When a two-dimensional structure of cadmium(II) chloride (R-3m) (3-layer slab) is calculated with r2SCAN+D3(BJ) (remark: doubtful), the harmonic average of the effective mass of holes over crystal directions is 4.479 m0.

When TiSiC2 (P3m1) is calculated with DFT-PBEsol, the cell parameter a is 6.350 angstrom and the lattice parameter c is 15.89 angstrom.

When WCr2Si6 (C222) is calculated with DFT (r2SCAN), the harmonic average of the effective mass of holes over crystal directions is 0.759 m0.

When cesium strontium bromide (100) (Pnma) (film thickness 8.4 Å) is calculated with rSCAN (remark: doubtful: it includes the strain energy of another functional's geometry), the specific surface energy is 0.2 J m-2.

We ran hybrid DFT (HSE06) on In2NP (11-20) (P3m1) (film thickness 3.9 Å) and found that its conduction band minimum below the vacuum level is 3.5 eV.

When Ge2Si (C2/c) is calculated with DFT (r2SCAN), the volume is 22 Å³ per atom.

We ran PBE+D3(BJ) on a sheet of HfNbSe4 (P2/m) (2 layers) (remark: doubtful) and found that its density of electronic states g(E) within roughly 0.2 eV on either side of the Fermi level is 0.459 states/eV per atom.

We ran optB88-vdW on P on the Si site (PSi) (site 4 of 4) in SiGe (Pm) (substitution level 1/16) (remark: doubtful: it includes the strain energy of another functional's geometry) and found that its substitution energy E_sub is 0.4 eV.

We ran DFT-PBEsol on Ti2CN (10-10) (R-3m) (film thickness 5.2 Å) (remark: doubtful: it includes the strain energy of another functional's geometry) and found that its specific surface energy is 3.8 J m-2.

When YScAl3N5 (Cm) is calculated with DFT-PBEsol, the ΔEf is -1.4 eV atom⁻¹.

When the (010) surface of Ca2PtZn (Amm2) (4.2 Å film) is calculated with DFT-PBEsol, the density of electronic states g(E) within roughly 0.2 eV on either side of the Fermi level is 0.364 states/eV per atom.

We ran DFT-PBEsol on SrMn2As2 (11-20) (P-3m1) (film thickness 4.0 Å) (remark: not the ground state) and found that its calculated bandgap is 0.0 eV.

When a neutral N vacancy (VN) (site 6 of 6) in InGaAl4N6 (P3m1) (supercell of 36 atoms) is calculated with DFT-PBE (remark: doubtful), the total spin magnetic moment of the cell is 0.124 Bohr magnetons and the highest spin magnetic moment among all atomic sites is 0.008 Bohr magnetons.

We ran DFT (LDA) on wurtzite indium(III) antimonide (10-10) (P63mc) (film thickness 4.0 Å) and found that its conduction band minimum below the vacuum level is 3.9 eV. Experimentally, InSb (zincblende, F-43m) has an electron affinity of 4.59 eV (298 K).

We ran vdW-DF-C09 on wurtzite magnesia (11-20) (film thickness 6.6 Å) (remark: doubtful: it includes the strain energy of another functional's geometry) and found that its specific surface energy is 1.7 J m-2. Measurements on MgO (Fm-3m) find a mean surface energy of 1 J/m² (298 K).

When the (110) surface of Co2GaSn (P4/mmm) (8.6 Å film) is calculated with DFT-PBE, the magnetic moment per atom is 0.3 μB per atom.